Simulation summary

At the r2SCAN meta-GGA level, interstitial Zn in L10 CoPt (space group P4/mmm) shows a voltage on addition of one Zn atom of -0.69 V, a ΔV on adding one Zn atom of 21.1 Å^3 and a ΔM_tot of the cell on adding one Zn atom of 0.91 μ_B. According to r2SCAN meta-GGA, Li2NiIn8 (space group P4/mmm) has an E_f of -0.20 eV per atom. At the r²SCANh level, CaCu2V2O8 (space group P21/c) shows a calculated smallest valence-to-conduction band separation at the same k-point of 2.77 eV, a mass density of 3.92 g/cm3 and a formation energy ΔE_cp relative to the most competing phases of 13 meV per atom. According to r2SCAN meta-GGA, the (110) surface plane of L21 Co2NbGa has a N2 adsorption energy ΔE_ads in the molecular state from r2SCAN of -1.51 eV. According to r2SCAN meta-GGA, aluminum monoxide (AlO) (space group Pnnm) has a calculated VBM–CBM gap of 2.49 eV. At the r2SCAN meta-GGA level, the (102) surface plane of La2IrPd3Ge4 (space group P-4m2) shows a surface energy σ of 1.06 J/m². According to vdW-DF3-opt2, PbSnS2 (space group Pmc21) has an atomic volume of 25.2 A^3/atom. At the r2SCAN meta-GGA level, the (110) surface plane of LiMgPd2 (space group Fm-3m) shows a surface energy σ of 1.23 J/m². According to r2SCAN meta-GGA, the (111) surface of V2C (space group Pbcn) has a workfunction of 3.58 eV. According to GGA-PBEsol, ScHf5N6 (space group C2/m) has a calculated VBM–CBM gap of 0.00 eV. At the HSE06 hybrid DFT level, Co-åkermanite (Ca2CoSi2O7) shows a total magnetic moment per atom of 0.00 μB per atom. According to r2SCAN meta-GGA, a neutral oxygen vacancy (V_O) in Ca2Hf7O16 (space group R-3) has an E_vac (most electronegative element) of 6.20 eV and a change in total supercell magnetisation on introducing a vacancy of 0.00 μ_B.